Relaxed structures from a DFT study of Bi on As's site at the Ga core of the 30° Shockley partial in GaAs (F-43m)

They can include metastable forms and reference structures, such as a clean host or a free molecule. Learned potentials proposed many of the starting structures, and made any amorphous part.

The defect in the dipole's cell (As287BiGa288, charge -2), relaxed in r2SCAN:
576
Lattice="21.4436 -19.6645 0.9696 20.3312 19.6645 -0.8532 0 0 16.0337" pbc="T T T"
As 12.495 9.394 -0.365
Ga 28.728 10.241 -0.281
As 17.192 6.128 -0.19
As 24.151 6.127 -0.153
Ga 19.511 6.94 -0.155
Ga 26.456 6.949 -0.204
As 19.491 9.395 -0.163
As 26.429 9.398 -0.205
Ga 14.827 10.207 -0.235
Ga 21.807 10.213 -0.155
As 14.861 12.67 -0.204
Ga 24.213 3.675 -0.103
As 21.815 12.668 -0.115
Ga 17.192 13.489 -0.127
Ga 24.128 13.492 -0.141
As 24.163 15.944 -0.063
Ga 15.154 0.389 0.032
As 17.259 15.945 -0.036
Ga 19.588 16.775 -0.008
As 12.892 -0.439 0.061
Ga 26.847 -2.851 0.228
Bi 31.665 -3.554 0.335
Ga 12.951 -2.892 0.263
Ga 10.73 -6.252 0.473
Ga 31.625 -6.231 0.496
As 10.716 -3.847 0.475
As 8.399 -6.994 0.608
Ga 6.135 -2.871 0.745
Ga 34.19 -2.748 0.904
As 6.216 -0.41 0.937
Ga 3.96 0.42 0.982
As 41.204 -0.425 1.116
Ga 38.926 0.414 1.172
As 4.227 2.875 1.215
As 34.208 -0.321 1.304
Ga 6.595 3.663 1.291
As 6.64 6.129 1.376
Ga 34.491 3.748 1.511
As 34.528 6.188 1.54
Ga 8.986 6.917 1.548
Ga 11.337 10.221 1.629
As 11.414 2.791 1.672
As 32.191 2.99 1.677
As 13.687 6.116 1.714
Ga 29.908 7.004 1.674
As 29.893 9.439 1.698
Ga 13.727 3.653 1.783
Ga 27.672 3.69 1.848
As 27.619 6.144 1.791
Ga 16.011 6.937 1.799
As 16.001 9.396 1.783
As 22.963 9.392 1.845
Ga 18.325 10.212 1.838
Ga 25.272 10.212 1.809
As 25.269 12.659 1.846
As 9.514 -0.613 1.949
As 18.43 2.855 1.897
As 25.377 2.86 1.906
Ga 20.738 3.671 1.911
As 20.679 6.124 1.857
Ga 22.989 6.941 1.851
As 18.345 12.668 1.879
Ga 20.666 13.49 1.9
As 23.214 -0.419 2.041
As 30.021 -0.373 1.972
Ga 11.702 0.357 2.043
Ga 18.573 0.403 2.042
Ga 25.511 0.407 2.006
As 20.719 15.944 1.987
Ga 23.037 16.78 1.967
As 16.287 -0.421 2.071
As 18.727 -16.786 2.214
Ga 21.042 -15.959 2.184
As 21.035 -3.686 2.181
Ga 16.397 -2.872 2.197
Ga 23.343 -2.87 2.184
As 21.107 -13.502 2.255
Ga 16.5 -12.667 2.314
Ga 23.429 -12.687 2.267
As 16.503 -10.219 2.334
As 23.448 -10.229 2.29
Ga 18.812 -9.405 2.289
Ga 25.773 -9.417 2.335
As 18.788 -6.954 2.268
As 25.765 -6.958 2.304
Ga 14.156 -6.151 2.336
Ga 21.098 -6.139 2.252
As 14.108 -3.703 2.272
As 28.005 -3.677 2.298
Ga 28.092 -6.137 2.376
Ga 30.29 -2.774 2.435
Ga 32.172 0.648 2.387
As 30.449 -10.269 2.478
Ga 11.881 -9.44 2.458
As 11.868 -7.007 2.478
Ga 9.555 -2.964 2.463
As 32.805 -6.976 2.557
Ga 7.242 -6.186 2.631
As 7.255 -3.752 2.701
Ga 35.143 -6.163 2.758
As 35.245 -3.702 2.892
Ga 7.536 0.382 2.935
Ga 37.585 -2.891 2.969
As 2.825 -0.42 2.978
Ga 0.549 0.419 3.039
As 37.797 -0.434 3.166
Ga 35.528 0.396 3.27
As 7.788 2.829 3.3
As 35.624 2.874 3.472
Ga 10.165 3.582 3.601
As 10.163 6.07 3.585
Ga 33.38 6.998 3.563
Ga 31.083 3.853 3.689
As 31.051 6.267 3.681
Ga 12.494 6.913 3.696
As 12.503 9.386 3.656
Ga 28.738 10.234 3.724
As 14.93 2.843 3.828
As 28.83 2.891 3.849
As 17.19 6.124 3.819
Ga 26.461 6.958 3.801
As 19.491 9.394 3.844
As 26.433 9.405 3.802
Ga 14.83 10.214 3.778
As 14.853 12.678 3.811
As 21.912 2.854 3.926
Ga 17.244 3.667 3.881
Ga 24.212 3.675 3.904
As 24.157 6.128 3.853
Ga 19.509 6.939 3.854
Ga 21.808 10.214 3.853
As 21.819 12.668 3.892
Ga 17.187 13.486 3.889
Ga 24.134 13.494 3.867
As 24.177 15.947 3.944
As 19.756 -0.417 4.049
Ga 22.048 0.403 4.033
Ga 28.897 0.419 3.988
As 17.263 15.941 3.999
Ga 19.587 16.777 4.013
As 12.805 -0.443 4.106
As 26.621 -0.415 4.053
Ga 15.093 0.393 4.054
As 22.185 -16.783 4.18
Ga 17.586 -15.955 4.239
Ga 24.521 -15.959 4.193
As 17.568 -3.691 4.203
As 24.504 -3.692 4.221
Ga 19.865 -2.868 4.173
As 17.644 -13.499 4.302
As 24.587 -13.5 4.273
Ga 19.955 -12.682 4.268
Ga 26.924 -12.694 4.338
As 19.967 -10.227 4.291
Ga 15.347 -9.405 4.348
Ga 22.282 -9.412 4.29
As 15.324 -6.96 4.331
As 22.263 -6.958 4.267
Ga 17.626 -6.14 4.272
Ga 24.582 -6.145 4.292
Ga 12.941 -2.891 4.274
Ga 26.811 -2.864 4.26
As 13.048 -10.234 4.439
As 26.952 -10.228 4.352
As 29.296 -6.936 4.405
As 31.657 -3.58 4.427
Ga 29.287 -9.414 4.455
Ga 10.699 -6.17 4.484
Ga 31.625 -6.069 4.5
As 10.664 -3.727 4.489
As 8.395 -6.992 4.614
Ga 6.164 -2.893 4.748
Ga 34.044 -2.834 4.868
As 6.312 -0.432 4.903
Ga 32.253 0.651 4.868
Ga 4.032 0.414 4.971
As 41.165 -0.422 5.145
Ga 38.88 0.415 5.216
As 4.242 2.874 5.218
As 34.38 -0.421 5.284
Ga 6.603 3.671 5.291
As 6.646 6.137 5.379
Ga 34.509 3.759 5.493
As 34.535 6.196 5.546
As 32.225 2.978 5.638
Ga 8.991 6.921 5.555
Ga 11.329 10.249 5.622
As 11.394 2.793 5.679
As 13.684 6.106 5.728
Ga 29.902 7.015 5.712
As 29.891 9.447 5.72
Ga 13.721 3.641 5.798
Ga 27.659 3.705 5.833
As 27.612 6.156 5.803
Ga 16.009 6.933 5.808
As 16.002 9.393 5.791
Ga 18.328 10.207 5.848
Ga 25.272 10.211 5.817
As 30.233 -0.346 5.942
As 18.433 2.855 5.905
As 25.368 2.863 5.916
Ga 20.74 3.671 5.919
As 20.68 6.124 5.864
Ga 22.99 6.94 5.856
As 22.963 9.391 5.852
As 18.348 12.662 5.886
As 25.267 12.657 5.856
Ga 20.669 13.488 5.906
Ga 18.584 0.404 6.034
Ga 25.473 0.409 6.039
As 20.73 15.942 5.993
Ga 23.046 16.783 5.972
As 16.302 -0.424 6.053
As 23.187 -0.42 6.064
Ga 11.589 0.36 6.084
As 18.72 -16.785 6.229
Ga 21.039 -15.958 6.197
As 21.025 -3.688 6.196
Ga 16.398 -2.875 6.196
Ga 23.329 -2.871 6.201
As 21.106 -13.501 6.265
Ga 16.505 -12.663 6.32
Ga 23.429 -12.681 6.277
As 16.504 -10.216 6.344
As 23.452 -10.223 6.298
Ga 18.812 -9.404 6.3
Ga 25.78 -9.409 6.344
As 18.786 -6.954 6.28
As 25.774 -6.948 6.311
Ga 14.159 -6.153 6.339
Ga 21.095 -6.14 6.263
As 14.111 -3.706 6.273
As 28.066 -3.655 6.281
Ga 30.396 -2.782 6.332
Ga 28.101 -6.118 6.38
As 30.451 -10.262 6.487
Ga 11.881 -9.439 6.451
As 11.869 -7.007 6.452
As 32.791 -6.936 6.544
Ga 7.24 -6.192 6.644
Ga 9.541 -2.971 6.557
As 7.244 -3.759 6.728
Ga 35.131 -6.148 6.779
As 35.179 -3.687 6.889
Ga 37.532 -2.877 6.968
As 9.574 -0.605 7.013
As 2.853 -0.417 6.957
Ga 0.576 0.419 7.024
Ga 7.399 0.397 6.966
As 37.704 -0.417 7.209
Ga 35.412 0.445 7.344
As 7.765 2.833 7.309
As 35.599 2.903 7.486
Ga 10.156 3.574 7.617
As 10.158 6.067 7.595
Ga 33.374 6.992 7.57
Ga 31.08 3.735 7.674
As 31.068 6.185 7.679
Ga 12.487 6.922 7.699
As 12.496 9.401 7.652
Ga 28.727 10.242 7.736
As 14.941 2.836 7.835
As 28.806 2.894 7.836
As 17.195 6.126 7.827
Ga 26.452 6.958 7.812
As 26.427 9.404 7.812
Ga 14.829 10.212 7.782
As 14.855 12.675 7.814
Ga 28.991 0.449 7.904
As 21.907 2.855 7.937
Ga 17.247 3.671 7.888
Ga 24.209 3.678 7.913
As 24.149 6.13 7.863
Ga 19.512 6.939 7.862
As 19.494 9.393 7.854
Ga 21.809 10.212 7.862
As 21.817 12.666 7.901
Ga 17.188 13.486 7.89
Ga 24.13 13.492 7.876
As 26.691 -0.405 8.024
Ga 15.155 0.386 8.049
Ga 22.021 0.403 8.049
As 17.252 15.942 7.98
As 24.169 15.943 7.954
Ga 19.585 16.777 8.009
As 12.893 -0.44 8.078
As 19.73 -0.417 8.065
As 22.193 -16.783 8.185
Ga 24.528 -15.959 8.198
As 17.553 -3.69 8.214
As 24.53 -3.683 8.217
Ga 19.85 -2.869 8.183
Ga 26.849 -2.855 8.243
Ga 17.58 -15.957 8.252
As 17.64 -13.5 8.312
As 24.591 -13.501 8.277
Ga 19.952 -12.682 8.278
Ga 26.928 -12.698 8.346
As 19.969 -10.226 8.3
Ga 22.286 -9.41 8.298
As 15.315 -6.962 8.341
As 22.269 -6.954 8.273
Ga 17.617 -6.14 8.282
Ga 24.588 -6.138 8.297
Ga 12.951 -2.893 8.28
As 13.035 -10.231 8.447
As 26.953 -10.23 8.36
Ga 15.339 -9.41 8.357
As 29.293 -6.934 8.412
As 31.645 -3.585 8.401
Ga 29.286 -9.411 8.463
Ga 10.731 -6.251 8.489
Ga 31.624 -6.068 8.509
As 10.717 -3.846 8.492
As 8.399 -6.993 8.624
Ga 6.14 -2.871 8.762
Ga 34.001 -2.807 8.887
As 6.218 -0.409 8.954
Ga 3.962 0.421 8.999
As 41.201 -0.424 9.133
Ga 38.92 0.412 9.19
As 4.229 2.877 9.232
As 34.162 -0.365 9.305
Ga 6.597 3.666 9.307
As 6.642 6.134 9.393
Ga 34.488 3.749 9.527
As 34.527 6.189 9.557
Ga 8.988 6.922 9.563
Ga 11.33 10.248 9.628
As 11.415 2.79 9.688
As 32.186 3 9.689
As 13.69 6.111 9.724
Ga 29.906 7.006 9.689
As 29.893 9.441 9.714
Ga 13.729 3.649 9.797
As 27.616 6.15 9.804
Ga 16.012 6.937 9.815
As 16.003 9.397 9.798
Ga 25.272 10.214 9.828
As 18.43 2.855 9.915
As 25.374 2.862 9.919
Ga 20.737 3.671 9.929
Ga 27.666 3.699 9.855
As 20.679 6.124 9.875
Ga 22.989 6.941 9.869
As 22.963 9.393 9.863
Ga 18.328 10.21 9.854
As 18.346 12.666 9.893
As 25.269 12.66 9.864
Ga 20.667 13.489 9.915
As 9.515 -0.614 9.967
As 30.034 -0.4 9.959
Ga 25.505 0.409 10.013
As 20.726 15.943 9.996
Ga 23.042 16.78 9.98
As 16.286 -0.421 10.089
As 23.208 -0.417 10.053
Ga 11.703 0.356 10.06
Ga 18.572 0.404 10.06
As 18.727 -16.788 10.232
Ga 21.043 -15.958 10.201
As 21.028 -3.687 10.194
Ga 16.395 -2.872 10.216
Ga 23.333 -2.869 10.192
As 21.107 -13.502 10.272
Ga 16.499 -12.668 10.331
Ga 23.43 -12.685 10.283
As 23.45 -10.228 10.306
Ga 18.81 -9.406 10.306
As 18.787 -6.955 10.285
As 25.765 -6.957 10.319
Ga 21.096 -6.139 10.268
As 14.107 -3.703 10.29
As 28.042 -3.674 10.289
Ga 30.367 -2.818 10.306
As 16.502 -10.219 10.35
Ga 25.776 -9.415 10.351
Ga 14.155 -6.151 10.353
Ga 28.089 -6.132 10.386
Ga 32.164 0.659 10.384
As 30.45 -10.261 10.493
Ga 11.88 -9.438 10.475
As 11.868 -7.006 10.495
Ga 9.557 -2.965 10.481
As 32.793 -6.936 10.551
Ga 7.243 -6.186 10.649
As 7.257 -3.752 10.719
Ga 35.135 -6.151 10.778
As 35.19 -3.691 10.873
Ga 37.55 -2.89 10.964
As 2.826 -0.42 10.993
Ga 7.537 0.382 10.951
Ga 0.549 0.419 11.054
As 37.78 -0.436 11.179
Ga 35.499 0.365 11.277
As 7.789 2.829 11.316
As 35.614 2.854 11.481
Ga 10.165 3.582 11.616
As 10.163 6.07 11.599
Ga 33.378 6.999 11.578
As 12.505 9.382 11.647
Ga 31.08 3.856 11.703
As 31.049 6.269 11.697
Ga 12.495 6.911 11.7
Ga 28.738 10.233 11.743
As 14.93 2.843 11.845
As 28.827 2.89 11.844
As 17.19 6.124 11.836
Ga 26.461 6.957 11.819
As 26.433 9.405 11.82
Ga 14.829 10.216 11.789
As 14.852 12.681 11.824
As 21.912 2.855 11.943
Ga 17.244 3.668 11.899
Ga 24.212 3.675 11.92
As 24.157 6.128 11.87
Ga 19.509 6.939 11.872
As 19.491 9.394 11.862
Ga 21.808 10.214 11.871
As 21.819 12.668 11.909
Ga 17.187 13.486 11.9
Ga 24.134 13.494 11.884
Ga 22.047 0.403 12.048
Ga 28.884 0.421 11.961
As 17.265 15.941 11.983
As 24.177 15.947 11.96
Ga 19.588 16.777 12.013
As 12.805 -0.443 12.124
As 19.756 -0.417 12.066
As 26.613 -0.416 12.055
Ga 15.093 0.393 12.072
As 22.186 -16.783 12.196
Ga 24.522 -15.959 12.21
As 17.568 -3.69 12.221
As 24.5 -3.694 12.217
Ga 19.865 -2.869 12.19
Ga 26.805 -2.865 12.24
Ga 17.577 -15.964 12.253
As 17.639 -13.506 12.317
As 24.587 -13.501 12.289
Ga 19.951 -12.686 12.284
As 19.965 -10.229 12.307
Ga 22.281 -9.414 12.306
As 15.324 -6.959 12.348
As 22.262 -6.959 12.282
Ga 17.626 -6.14 12.289
Ga 24.58 -6.147 12.306
Ga 12.941 -2.891 12.293
Ga 26.924 -12.695 12.355
As 26.951 -10.229 12.368
Ga 15.347 -9.405 12.364
As 29.295 -6.939 12.416
As 31.654 -3.579 12.362
As 13.047 -10.233 12.455
Ga 29.288 -9.417 12.473
Ga 10.699 -6.17 12.502
Ga 31.622 -6.069 12.514
As 10.664 -3.727 12.508
As 8.395 -6.992 12.632
Ga 6.164 -2.894 12.765
Ga 34.039 -2.836 12.885
As 6.313 -0.432 12.919
Ga 32.245 0.66 12.865
Ga 4.032 0.413 12.986
As 41.161 -0.423 13.156
Ga 38.875 0.414 13.227
As 4.241 2.872 13.235
As 34.362 -0.423 13.309
Ga 6.602 3.667 13.308
As 6.644 6.132 13.396
Ga 34.507 3.759 13.5
As 34.534 6.196 13.559
Ga 8.989 6.916 13.57
Ga 11.341 10.22 13.619
As 11.393 2.794 13.695
As 32.223 2.981 13.653
As 13.682 6.109 13.74
Ga 29.903 7.012 13.731
As 29.892 9.446 13.738
Ga 13.72 3.643 13.813
Ga 27.664 3.693 13.844
As 27.615 6.147 13.818
Ga 16.007 6.933 13.823
As 16 9.394 13.805
Ga 25.272 10.21 13.836
As 30.198 -0.296 13.921
As 18.434 2.855 13.922
As 25.371 2.86 13.931
Ga 20.741 3.671 13.937
As 20.68 6.124 13.882
Ga 22.991 6.94 13.874
As 22.962 9.391 13.87
Ga 18.325 10.209 13.863
As 18.347 12.665 13.9
As 25.266 12.656 13.874
Ga 20.668 13.489 13.921
Ga 25.474 0.407 14.05
As 20.725 15.944 14.003
Ga 23.042 16.782 13.986
As 16.303 -0.423 14.071
As 23.188 -0.422 14.079
Ga 11.589 0.36 14.1
Ga 18.586 0.404 14.052
As 18.718 -16.786 14.242
Ga 21.037 -15.959 14.211
As 21.032 -3.688 14.21
Ga 16.4 -2.874 14.215
Ga 23.339 -2.872 14.211
Ga 30.282 -2.718 14.158
As 21.103 -13.502 14.281
Ga 16.505 -12.664 14.335
Ga 23.426 -12.684 14.292
As 23.449 -10.226 14.314
Ga 18.812 -9.404 14.316
As 18.787 -6.954 14.296
As 25.77 -6.953 14.327
Ga 21.096 -6.14 14.279
As 14.112 -3.706 14.291
As 28.014 -3.664 14.267
As 16.504 -10.216 14.36
Ga 25.775 -9.415 14.359
Ga 14.159 -6.153 14.356
Ga 28.1 -6.131 14.389
As 30.451 -10.27 14.503
Ga 11.881 -9.44 14.469
As 11.87 -7.008 14.47
As 32.806 -6.979 14.538
Ga 9.539 -2.971 14.575
Ga 7.24 -6.192 14.661
As 7.242 -3.76 14.746
Ga 35.136 -6.151 14.798
As 35.228 -3.685 14.89
Ga 37.567 -2.882 14.961
As 9.574 -0.605 15.03
As 2.851 -0.417 14.972
Ga 0.573 0.416 15.037
Ga 7.397 0.396 14.983
As 37.711 -0.419 15.223
As 7.764 2.832 15.326
Ga 35.425 0.462 15.352
As 35.603 2.916 15.496
Ga 10.155 3.573 15.634
As 10.157 6.065 15.612
Ga 33.375 6.989 15.586
Ga 31.084 3.729 15.695
As 31.07 6.18 15.698
Ga 12.487 6.918 15.716
Ga 28.982 0.445 15.929
As 14.939 2.84 15.853
As 28.808 2.891 15.856
Ga 17.247 3.672 15.905
As 26.685 -0.405 16.042
As 21.911 2.853 15.954
As 19.734 -0.418 16.082
Ga 22.027 0.4 16.068
As 22.189 -16.786 16.2
Ga 24.524 -15.965 16.214
As 17.559 -3.689 16.231
As 24.531 -3.684 16.235
Ga 19.858 -2.869 16.2
Ga 17.584 -15.952 16.266
As 17.641 -13.496 16.328
As 24.583 -13.509 16.294
Ga 19.954 -12.681 16.294
As 19.97 -10.225 16.316
Ga 22.286 -9.41 16.315
As 22.27 -6.954 16.291
Ga 17.619 -6.14 16.298
Ga 24.589 -6.14 16.315
Ga 26.919 -12.712 16.362
As 26.937 -10.25 16.377
Ga 15.34 -9.41 16.374
As 15.316 -6.962 16.358
As 29.269 -6.976 16.429
As 13.036 -10.233 16.464
Ga 29.266 -9.441 16.479
